Calculations on an isolated Ca⁰–Ta⁰ atom pair (lowest electronic state found, spin-unrestricted) with scalar-relativistic r2SCAN yield an expectation value of the total spin-squared operator S² at r = 2.2 Å of 9.02 and an expectation value of the total spin-squared operator S² at r = 2.4 Å of 9.13.
Calculations on an isolated pair of neutral Al and P atoms (lowest electronic state found, spin-unrestricted) with scalar-relativistic r2SCAN yield an expectation value of the total spin-squared operator S² at r = 0.9 Å of 0.00, an expectation value of the total spin-squared operator S² at r = 1 Å of 0.00, an expectation value of the total spin-squared operator S² at r = 1.1 Å of 0.00, an expectation value of the total spin-squared operator S² at r = 1.2 Å of 0.00, an expectation value of the total spin-squared operator S² at r = 1.3 Å of 0.00 and an expectation value of the total spin-squared operator S² at r = 1.4 Å of 0.00.
Calculations on an isolated Al⁰–S⁰ atom pair (lowest electronic state found, spin-unrestricted) with scalar-relativistic r2SCAN yield an expectation value of the total spin-squared operator S² at r = 1.5 Å of 0.75, an expectation value of the total spin-squared operator S² at r = 1.6 Å of 0.75 and an expectation value of the total spin-squared operator S² at r = 1.8 Å of 0.76.
Calculations on an isolated Se⁰–Mo⁰ atom pair (lowest electronic state found, spin-unrestricted) with scalar-relativistic r2SCAN yield an expectation value of the total spin-squared operator S² at r = 0.7 Å of 0.00, an expectation value of the total spin-squared operator S² at r = 0.8 Å of 0.00, an expectation value of the total spin-squared operator S² at r = 0.9 Å of 0.00, an expectation value of the total spin-squared operator S² at r = 1 Å of 0.00, an expectation value of the total spin-squared operator S² at r = 1.1 Å of 0.00 and an expectation value of the total spin-squared operator S² at r = 1.2 Å of 0.41.